DFT results

β-Si3N4, substitutional titanium impurity at the silicon site complexed with a substitutional aluminum impurity at the silicon site (Ti_{Si}–Al_{Si}), charge 0, spin 1/2, about C1 symmetry, nucleus: Al with 4 N at 1.81 to 1.90 Å, part of the defect, 1.9 Å from the atom with the most spin | HSE06 | e²qQ/h of ²⁷Al: 7.79 MHz | η: 0.54 | local spin population from Voronoi analysis: -0.002 electrons | PAW-sphere s spin population of the atom: -0.002 electrons | spin-up minus spin-down p occupation in the atom's PAW sphere: -0.004 electrons | atomic d spin population ρd (PAW sphere): 0.002 electrons
4H-SiC, carbon monovacancy complexed with a substitutional aluminum impurity at the silicon site (V_{C}–Al_{Si}), hk configuration, C(h) and Si(k) sites, total magnetic moment 1 μ_B for q = 0 and 0 μ_B for q = -1 | DD-r2SCAN + one-dimensional multiphonon theory with HSE06 coupling (remark: the spin is unsure; a lower electronic state was found; such values missed their lab check badly, and real capture can be far faster) | electron-capture cross section of the 0 charge state at 300 K, direct multiphonon process: 6.1e-15 cm²
homogeneous gas-phase silylation step MoF5 + SiHCl3 → Mo(SiCl3)F4 + HF | ωB97M-V//ωB97X-D3(BJ) (remark: not checked against measurements) | heat of reaction ΔH at 298 K: 75.9 kJ mol⁻¹ | molar Gibbs energy change on reaction at 100 °C and a pressure of 1 bar: 84.7 kJ mol⁻¹ | molar Gibbs energy change on reaction at 200 °C and a pressure of 1 bar: 87.6 kJ mol⁻¹ | molar Gibbs energy change on reaction at 300 °C and a pressure of 1 bar: 90.5 kJ mol⁻¹ | molar Gibbs energy change on reaction at 400 °C and a pressure of 1 bar: 93.4 kJ mol⁻¹
amorphous InGaZnO4 with 6.9 OH per nm², band of the Ga-O stretch of O bonded to Ga and Si (one mode per cell) at the reacting site after the step O-SiH2(NHtBu)* + H2O → O-SiH2(OH)* + tBuNH2 (earlier: SiH2(NHtBu)2 binds at O-H and loses NHtBu as tBuNH2), 1.2 nm² cell | r2SCAN+rVV10 (remark: one small patch, and a learned potential made the glass; the product may have lower forms) | average interatomic distance in the bonds that stretch: 1.804 Å | Cartesian harmonic force constant k coupling the two atoms along their bond: 16.8 eV/Å² | contrib. of named motion to band: 66 %
amorphous In-Ga mixed oxide with a molar In-to-Ga ratio of 1:2, O atom (bonded to 1 In and 2 Ga; 3.63 Å from the defect) at an O vacancy (charge 0; the missing O was bonded to 3 In and 1 Ga; nearest metals In at 1.7 Å, Ga at 2.1 Å, In at 2.3 Å, In at 2.4 Å and Ga at 3.0 Å) | LAK on r2SCAN geometries (remark: such values missed their lab check; a learned potential made the glass) | ¹⁷O quadrupolar coupling constant C_Q: 4.06 MHz
AlN, substitutional zirconium impurity at the aluminum site complexed with a substitutional yttrium impurity at the aluminum site (Zr_{Al}–Y_{Al}), charge -1, spin 1, about Cs symmetry, nucleus: N with 2 Al at 1.80 Å, 1 Zr at 2.10 Å and 1 Y at 2.25 Å, 2.1 Å from the atom with the most spin | HSE06 (remark: sensitive to the k-mesh) | isotropic part of the nitrogen-14 hyperfine tensor: -1.98 MHz | ¹⁴N anisotropic hyperfine constant b (A∥ = a + 2b): -0.72 MHz | CQ(¹⁴N): 0.73 MHz | η: 0.72 | local spin population from Voronoi analysis: 0.094 electrons | PAW-sphere s spin population of the atom: -0.001 electrons
low quartz (SiO2), substitutional sulfur impurity at the oxygen site complexed with a substitutional arsenic impurity at the silicon site (S_{O}–As_{Si}), q = 0, S = 1/2, approximately C1 symmetry | HSE06 | summed spin population Σρ(As): 0.28 electrons | summed spin population Σρ(O): 0.27 electrons | summed spin population Σρ(S): 0.44 electrons | summed spin population Σρ(Si): 0.01 electrons
gaseous Co(vtms)(CO)2(NO)⁺, doublet, cation of: dicarbonyl(nitrosyl)(vinyltrimethylsilane)cobalt | ωB97X-D3(BJ) | Hirshfeld spin population on the vinyltrimethylsilane ligand: 0.05 | minimum Hirshfeld spin population on a single CO ligand: 0.01 | Hirshfeld spin pop. per CO ligand (max): 0.02 | Hirshfeld α−β population summed over the NO ligand: -0.80
zinc-blende ZnS [F-43m], Cu on Zn's site, charge -1 | r2SCAN (remark: such values missed their lab check, which had only other elements) | initial-state S 2p BE shift vs. the perfect crystal (avg. of 4 atoms, 2.3 Å from defect center): -0.70 eV | initial-state Zn 2p BE shift vs. the perfect crystal (avg. of 11 atoms, 3.8 Å from defect center): -0.46 eV
a single W adatom on Mo(110) with Pd in a quarter of its top layer | PBEsol (remark: the same calculation in r2SCAN+rVV10 missed its lab check on metal adatoms; the added element's arrangement is assumed) | adatom binding energy relative to the free atom (negative = bound): -7.301 eV
the reaction CH3CCHC(CH2)O* → CH2CCHC(CH2)O* + H* on Al/Cu-terminated η2-CuAl(001) (axes b < c < a) | RPBE//rev-vdW-DF2 | energy barrier for the surface reaction from the adsorbed initial state: 1.63 eV
HfSiO4 [I41/amd], Al on Si's site next to a vacancy of O, charge 0, spin 1/2, about Cs symmetry, nucleus: O with 1 Al at 1.72 Å and 2 Hf at 2.11 to 2.13 Å, 1.72 Å from the atom with the most spin | r2SCAN on HSE06 geometries | local spin population from Voronoi analysis: 0.056 electrons
TiB2 [P6/mmm], interstitial zinc diffusion | RPBE on r2SCAN geometries (remark: not checked against measurements; may not be converged with the cell's size) | solution energy at the highest saddle point, relative to bulk Zn: 10.62 eV
NO adsorbed on H-terminated Si(110), with one H on each top Si atom, undissociated, 0.80 molecules/nm² | r2SCAN+rVV10 (remark: at best metastable, as a reacted form is lower in r2SCAN+rVV10) | q_ads (Bader, net): -0.02 e | change in vacuum level on adsorption: -0.02 eV | absolute value of the Hirshfeld magnetic moment on the adsorbate: 0.97 μ_B
distorted, bare (100) slab of cubic TaN, surface N atom (bonded to 5 Ta, and to Ga of the adsorbate; 0.5 Å below the adsorbate-free surface's top heavy atom) beside intact adsorbed GaMe3, surface concentration Γ = 0.65 nm⁻² | RPBE ΔSCF on r2SCAN+rVV10 geometries (remark: its lab check passed, but had no case like this; the thin slab distorts; the surface is metastable, as it has a lower form; the slab is probably too thin, so it may be 0.4 eV off) | N 1s core-level binding energy relative to EF (calibrated against one experimental peak): 397.75 eV | N 1s binding energy shift relative to the substrate peak: -0.70 eV
monoclinic HfO2 [P21/c], substitutional yttrium impurity at the hafnium site complexed with a substitutional sulfur impurity at the oxygen site (Y_{Hf}–S_{O}), charge +1, on the O site with 3 Hf at 2.04 to 2.14 Å, atom: O with 1 S at 1.71 Å, 2 Hf at 2.12 to 2.52 Å and 1 Y at 2.23 Å, 1.7 Å from the defect | HSE06 ΔSCF on r2SCAN geometries (remark: such values missed their lab check) | O 1s core-level shift relative to the same site in the perfect crystal: 2.14 eV | O 1s BE shift referenced to the mean over O sites in the pristine host: 1.88 eV
amorphous Al2O3 MIM capacitor with Ru(0001) electrodes, model's 45 Ru atoms bonded to twelve Ru in the electrode in a stack | PBEsol on r2SCAN geometries (remark: atoms' shifts narrowly missed their lab check; one small model of the interface; the stack has a lower, rebuilt form) | average Ru 3d core-level shift in the initial-state approximation, relative to the mean binding energy inside the electrode: 0.08 eV | minimum initial-state ΔEB(Ru 3d) relative to the mean EB inside the electrode: -0.03 eV | maximum initial-state ΔEB(Ru 3d) relative to the mean EB inside the electrode: 0.17 eV
reaction Al(CH3)3* → Al(CH3)2* + CH3* on Al-terminated γ-TiAl(110) precovered with 17.5 F per nm², cell cross-section 1.37 nm^2 | r2SCAN+rVV10//rev-vdW-DF2 (remark: the same calculation in rev-vdW-DF2 missed its lab check on clean surfaces' barriers; the layer has a lower arrangement that the search missed; the barrier may be too high, as the path starts above the reactants' lowest state; the surface itself rearranges; the search may have missed a lower arrangement of the layer; may include a further rebuilding of the surface; the slab's lower magnetic state isn't used; it binds differently on the clean surface) | ΔEa,app (covered − clean), with gas-phase reference states: 0.87 eV
AlCl2 + GeH3Cl abstraction channel of the gas-phase AlCl3 + GeH3 reaction | PBE0-D3(BJ)//ωB97X-D3(BJ) (remark: the same calculation in ωB97M-V missed its lab check on activation energies; the saddle lies below the separated products) | enthalpy of the doublet transition state relative to the separated reactants at 298 K: 52.4 kJ mol⁻¹
amorphous InGaZnO_x (In/Ga/Zn molar ratio 3/2/1), Ga atom (bonded to 4 O; 3.63 Å from the defect) at an O vacancy (charge 0; the missing O was bonded to 3 In and 1 Zn; nearest metals In at 1.9 Å, Zn at 1.9 Å, In at 2.1 Å, In at 3.2 Å and Zn at 3.5 Å) | HSE06 on r2SCAN geometries (remark: such values missed their lab check; a learned potential made the glass; it may ionize in a larger cell; the sign means little, as η is near 1) | ⁷¹Ga quadrupole coupling constant (C_Q): 10.9 MHz
argutite (GeO2), substitutional aluminum impurity at the germanium site complexed with a substitutional aluminum impurity at the germanium site (Al_{Ge}–Al_{Ge}), charge -1, spin 1/2, about Cs symmetry, nucleus: Al with 6 O at 1.84 to 2.01 Å, part of the defect, 2.01 Å from the atom with the most spin | HSE06 | e²qQ/h of ²⁷Al: -4.72 MHz | η: 0.86 | local spin population from Voronoi analysis: -0.007 electrons | PAW-sphere s spin population of the atom: -0.002 electrons | spin-up minus spin-down p occupation in the atom's PAW sphere: -0.003 electrons | atomic d spin population ρd (PAW sphere): -0.002 electrons
fluorinated anatase TiO2(101), with 5.2 terminal F and 5.2 bridging F per nm², intact adsorbed HfCl4, surface concentration Γ = 0.86 nm⁻² | r2SCAN on r2SCAN+rVV10 geometries | change in vacuum level on adsorption (after minus before): 0.62 eV
interstitial O atom in the vicinity of the a-Al2O3/a-InGaZnO4 interface, 1.5 Å into the amorphous InGaZnO4 from interface 2, bonded to 1 Al + 1 O at charge 0, bonded to 1 Al + 2 In at charge -2, Fermi level at the VBM of amorphous InGaZnO4, against O2 molecules | HISS (remark: one site in one model; not checked against measurements) | defect formation energy in charge state 0: 1.26 eV
amorphous InGaZnO_x (In/Ga/Zn molar ratio 5/1/6), O atom (neighbours Ga at 1.94 Å (which has 5 O), In at 2.04 Å (6 O), In at 2.09 Å (5 O); 2.55 Å from the defect) at interstitial H (charge -1; as H on metal; nearest metals In at 1.8 Å, In at 1.9 Å, In at 2.8 Å, Ga at 3.1 Å and In at 3.5 Å) | HSE06 on r2SCAN geometries (remark: such values missed their lab check; a learned potential made the glass; usually not the lowest form at this charge; includes a lasting rearrangement of the glass) | ¹⁷O quadrupolar coupling constant C_Q: 5.34 MHz | quadrupole asymmetry parameter η: 0.52